amorphous MgSiO3, reaction Mg-O + HCl → Mg-Cl + H-O of one molecule with one Mg-O bond, at one 1.92 Å bond picked as typical, with the attacked Mg bonded to 6 O, and the leaving O to 1 Si and 2 Mg at angles of 127° and 128° to the bond
functional: rev-vdW-DF2 on r2SCAN+rVV10 geometries
remark: the same calculation in r2SCAN+rVV10 missed its lab check on reaction energies; a learned potential made the glass; other bonds change too; the search is unsure in glasses with a metal; the molecule falls apart with no barrier; includes a lasting rearrangement of the glass
reaction energy (from the free gas and the empty glass, negative if favourable): 0.26 eV

non-crystalline SnO2, reaction Sn-O + HCl → Sn-Cl + H-O of one molecule with one Sn-O bond, one representative bond, d(Sn–O) = 2.22 Å, forming ∠Sn–O–Sn = 113° and 139°, attacked Sn bound to 7 O, leaving O to 3 Sn
functional: r2SCAN+rVV10
remark: this method missed its lab check on reaction energies; a learned potential made the glass; other bonds change too; the search is unsure in glasses with a metal; the molecule falls apart with no barrier; the attacked bond doesn't fully break
reaction energy (from the free gas and the empty glass, negative if favourable): 2.09 eV

the reaction Rh(acac)(cod)* → Rh(acac)* + cod* on Rh(100), acac: acetylacetonate, cod: 1,5-cyclooctadiene
functional: optB88-vdW//rev-vdW-DF2
remark: this method puts whole depositions too far uphill
reaction energy (each species adsorbed separately): 0.05 eV

non-crystalline CaMgSi2O6, reaction Mg-O + HF → Mg-F + H-O of one molecule with one Mg-O bond, average of 3 typical bonds
functional: r2SCAN on r2SCAN+rVV10 geometries
remark: the same calculation in r2SCAN+rVV10 missed its lab check on reaction energies; a learned potential made the glass; the search is unsure in glasses with a metal; many such bonds gave no path; at some sites the attacked bond doesn't fully break
reaction energy (from the free gas and the empty glass, negative if favourable): -0.42 eV

clean AlAs(110), reaction Te (adatom) + As (top layer) → Te (top layer) + As (adatom) (an adatom's exchange into the top layer), 1.36 nm² cell
functional: HSE06-D3(BJ)//r2SCAN+rVV10
remark: not checked against measurements
reaction energy: 0.18 eV
reaction energy (to the product, at the best site found): 0.17 eV

the reaction AlH(CH3)2* → AlH(CH3)* + CH3* on Al/Ni-terminated NiAl(110) precovered with 7.5 CH3 per nm², 0.94 nm² cell
functional: r2SCAN+rVV10//rev-vdW-DF2
remark: this method puts whole depositions too far uphill; the layer rearranges into a lower form than its reference; an adsorbed state may be short-lived
reaction energy (each species adsorbed separately): -0.45 eV

reaction Ir(CH2CHCHCH2)(Cp)* → Ir(Cp)* + CH2CHCHCH2* on Ir(100)
functional: optB88-vdW//rev-vdW-DF2
remark: this method puts whole depositions too far uphill
reaction energy (each species adsorbed separately): -4.33 eV

SiI2-elimination step cyclo[CH(SiI2)CHCHCHCH]* → (Cp)* + SiI2* on a Mo/Si-terminated tetragonal MoSi2(110) slab
functional: r2SCAN+rVV10//rev-vdW-DF2
remark: not checked against measurements
reaction energy (each species adsorbed separately): 0.50 eV

Mo(NH)I(ad) → Mo(HI)N(ad) step on the Mo/N termination of β-Mo2N(001)
functional: optB88-vdW//rev-vdW-DF2
remark: this method puts whole depositions too far uphill; the program warned about an electronic state
reaction energy (each species adsorbed separately): 2.19 eV

(110) surface of silicon with every outermost atom terminated by a single fluorine atom, etch step (*Si)(*SiF)2SiF + F2(g) → (*SiF)2SiF2 + *SiF (F2 breaking the Si-Si back bond), in-plane cell area of 1.25 nm²
functional: r2SCAN+rVV10
remark: not checked against measurements
reaction energy (from the separated reactants to the product): -7.43 eV

the reaction BH3* + I* → BH2* + HI* on Cu(111)
functional: optB88-vdW//rev-vdW-DF2
remark: not checked against measurements
reaction energy (each species adsorbed separately): 2.02 eV

the reaction SiClOCH3* → CH3O* + SiCl* on Si-terminated ZrSi2(021) (axes c < a < b)
functional: RPBE//rev-vdW-DF2
remark: not checked against measurements
reaction energy (each species adsorbed separately): -0.63 eV

*CH3C(CH2)CH3 → *CH3C(CH2)CH2 + *H on the Hf/N-terminated HfN(100) facet
functional: RPBE//rev-vdW-DF2
remark: not checked against measurements
reaction energy (each species adsorbed separately): -0.62 eV

reaction SiH3CH3* → CH3* + SiH3* on Ni/Si-terminated NiSi(111) precovered with 1.9 dmap per nm², 1.54 nm² cell, dmap: 1-dimethylamino-2-propoxide
functional: optB88-vdW//rev-vdW-DF2
remark: not checked against measurements; an adsorbed state may be short-lived; the layer has a lower arrangement that the search missed
reaction energy (each species adsorbed separately): -1.13 eV

bond-breaking step H2O* → OH* + H* on iodine-precovered molybdenum (321), 6.3 I nm⁻², A = 1.11 nm²
functional: r2SCAN+rVV10//rev-vdW-DF2
remark: not checked against measurements
reaction energy (each species adsorbed separately): -1.32 eV

a-Ta2O5 with 4.7 OH/nm², reaction O-H* + O-Zr(NEtMe)3* → (O)2Zr(NEtMe)2* + HNEtMe (later ligand exchange; following O-H* + Zr(NEtMe)4 → O-Zr(NEtMe)3* + HNEtMe; the grafted Zr is bonded to one O and one OH of the surface), surface supercell of 1.27 nm²
functional: rev-vdW-DF2//r2SCAN+rVV10
remark: not checked against measurements; one patch of a glass that a learned potential made
reaction energy (to the separated products, at the best site found): -0.35 eV

silicon-rich hydrogenated amorphous silicon nitride (SiN:H) with 13% H (modelled as Si52N56H16), reaction Si-H + NH3 → Si-NH2 + H2 of one molecule with one Si-H bond, at one 1.48 Å bond picked for a low transition state, with the attacked Si bonded to 1 H and 3 N, and the leaving H to 1 Si
functional: r2SCAN+rVV10
remark: this method missed its lab check on reaction energies; the glass is a bond-switching model
reaction energy (from the free gas and the empty glass, with the by-product removed to the gas, negative if favourable): -0.65 eV

Al(CH3)3* → Al(CH3)2* + CH3* step on Al-terminated Al3Ta(110) already holding 3.6 N(CH3)2* per nm², A = 1.4 nm²
functional: r2SCAN+rVV10//rev-vdW-DF2
remark: this method puts whole depositions too far uphill; it may split as it lands; the layer rearranges into a higher form than its reference, and a lower one may exist
reaction energy (each species adsorbed separately): -0.34 eV

ring opening of adsorbed cyclo[C(CH3)N(CH3)SiN(CH3)] to SiN(C(CH3)(NCH3))(CH3)* on Co(0001)
functional: rev-vdW-DF2
remark: not checked against measurements
reaction energy (each species adsorbed separately): 0.01 eV

CH2NH* dissociating to CH2N* + H* on Al/Cu-terminated η2-CuAl(001) (b < c < a)
functional: optB88-vdW//rev-vdW-DF2
remark: not checked against measurements
reaction energy (each species adsorbed separately): 0.51 eV

reaction CO* → C* + O* on Si-terminated NiSi2(111) precovered with 15.6 Si per nm², A = 1.15 nm²
functional: RPBE//rev-vdW-DF2
remark: not checked against measurements; the surface itself rearranges; an adsorbed state may be short-lived
reaction energy (each species adsorbed separately): 0.33 eV

CH3CH2CH2(ads) → CH3CH2CH(ads) + H(ads) on Al/Cu-terminated θ-CuAl2(101)
functional: optB88-vdW//rev-vdW-DF2
remark: not checked against measurements
reaction energy (each species adsorbed separately): 0.58 eV

the reaction cyclo[CH(SiI2)CHCHCHCH]* → (Cp)* + SiI2* on Si/Ti-terminated Ti5Si3(0001)
functional: optB88-vdW//rev-vdW-DF2
remark: not checked against measurements; the surface itself rearranges; the program warned about an electronic state
reaction energy (each species adsorbed separately): -1.48 eV

reaction Zr(cyclo[C(CH3)CHCCHCH])* → Zr* + cyclo[C(CH3)CHCCHCH]* on Al-terminated D023-ZrAl3(110)
functional: rev-vdW-DF2
remark: this method puts whole depositions too far uphill
reaction energy (each species adsorbed separately): 1.67 eV

reaction Co(tmeda)Cl2* + H* → Co(tmeda)Cl* + HCl* on Si-terminated CoSi2(111), tmeda: tetramethylethylenediamine
functional: optB88-vdW//rev-vdW-DF2
remark: this method puts whole depositions too far uphill
reaction energy (each species adsorbed separately): 0.63 eV

*SiHBr → *SiH + *Br on Mo5Si3(110) (Si-terminated)
functional: optB88-vdW//rev-vdW-DF2
remark: not checked against measurements
reaction energy (each species adsorbed separately): -0.45 eV

non-crystalline Hf2Si2O5N2, reaction Hf-O + HCl → Hf-Cl + H-O of one molecule with one Hf-O bond, lowest value found among bonds of this type
functional: PBE0-D3(BJ) on r2SCAN+rVV10 geometries
remark: the same calculation in r2SCAN+rVV10 missed its lab check on reaction energies; a learned potential made the glass; the search is unsure in glasses with a metal; the attacked bond doesn't fully break
reaction energy (from the free gas and the empty glass, negative if favourable): -1.89 eV

α-quartz SiO2(10-10) with a vicinal silanol density of 7.6 nm⁻², etch step (*O)SiF3 + HF(g) → *OH + SiF4(g) (HF breaking the last Si-O back bond, with a neighbouring group of the surface as the proton's relay; once the site has reacted with 2 HF), in-plane cell area of 1.31 nm²
functional: HSE06-D3(BJ)//r2SCAN+rVV10
remark: not checked against measurements; other bonds change too
reaction energy (from the separated reactants to the separated products): 0.05 eV
reaction energy (from the separated reactants to the adsorbed products, before desorption): -0.28 eV

conversion of the ring species cyclo[CH2CH2CH2CH2CH2CH2CHCH]* to cyclo[CH2CH2CH2CHCH2CH2CHCH]* with release of H* onto Pt(111)
functional: rev-vdW-DF2
remark: not checked against measurements
reaction energy (each species adsorbed separately): 0.01 eV

reaction Ru(dmbd)(CO)* → Ru(dmbd)* + CO* on Al/Ru-terminated RuAl(110), dmbd: 2,3-dimethylbutadiene
functional: optB88-vdW//rev-vdW-DF2
remark: this method puts whole depositions too far uphill
reaction energy (each species adsorbed separately): -0.24 eV

the reaction NH3* + I* → NH2* + HI* on Si-terminated HfSi(210) (axes b < c < a)
functional: r2SCAN+rVV10//rev-vdW-DF2
remark: not checked against measurements
reaction energy (each species adsorbed separately): 1.69 eV

clean (-111)-oriented slab of monoclinic ZrO2, ligand transfer O* + SiF4 → O-SiF3* + F*, which hands F to a top Zr atom (originally bonded to 6 O), cell area 1.33 nm²
functional: ωB97M-V//r2SCAN+rVV10
remark: not checked against measurements; the ligand ends on another atom
reaction energy (from the separated reactants to the product, at the best site found): -2.30 eV